r²SCAN predicts that Zr₃MoCdAl₂ (space group #47) has a V/N of 19.0 Å³ per atom.
r²SCAN+rVV10 gives cuprite (Cu₂O) a D_calc of 6.28 g cm⁻³, an energy relative to competing phases of 49 meV atom⁻¹ and a cohesion energy of 4.19 eV/atom. In experiments on it, the density is 6.14 g/cm³ (cuprite, 298 K, specific gravity) and the cohesive energy is 3.77 eV per atom (heats of formation).
PBE gives HfIr2Zn (space group Fm-3m) a net spin moment of 0.00 μ_B/atom.
r²SCAN gives YZrRh2 (space group Fm-3m) a calculated VBM–CBM gap of 0.00 eV.
HSE06 gives Bi₂TcO₅ (space group #12) a net spin moment of 0.00 μ_B/atom.
r²SCAN+U gives NiMnP2O7 (space group C2) a D_calc of 3.97 g cm⁻³.
r²SCAN gives quaternary Heusler MnCoRhSn (space group #216) a D_calc of 9.64 g cm⁻³, an energy relative to competing phases of -3 meV atom⁻¹, a cohesion energy of 4.53 eV/atom and a DOS at the Fermi level of 0.30 per eV per atom.
PBE predicts that Ce₂Pt₈Zn₉ (space group #166) has a V/N of 16.5 Å³ per atom.